Computed values

formula & symmetry & case & functional & remark & result \\
\hline
RuNbO$_4$ & #65 & - & DFT (LDA) & doubtful: it includes the strain energy of another functional's geometry & E$_{form}$ -2.23 eV per atom \\
In2GaAl3As6 & P3m1 & - & PBEsol0 & - & calculated electronic band gap 1.60 eV \\
CaTi$_4$Se$_8$ & #166 & in the CaTi$_4$S$_8$ lattice & DFT-PBE & - & average DOS within approximately ±0.4 eV of the Fermi level 0.469 states/eV per atom \\
MnZnPBr & #160 & - & rev-vdW-DF2 & - & atomic volume 20.5 Å^3/atom \\
Ga$_6$AlSb$_7$ & #44 & - & DFT-PBEsol & - & atomic volume 28.7 Å^3/atom \\
Ti$_4$CrFe$_2$Ni & #160 & - & DFT (r2SCAN) & - & average DOS within approximately ±0.2 eV of the Fermi level 0.549 states/eV per atom \\
RuFeS$_4$ & #10 & (010) in-plane biaxial strain of +1.5% & GW (G0W0@PBEsol) & - & calculated electronic band gap 0.55 eV \\
Sr$_2$ZrTiO$_6$ & #87 & (110) in-plane biaxial strain of -3% & rigid-ion Morse (force field) & - & atomic volume 12.7 Å^3/atom \\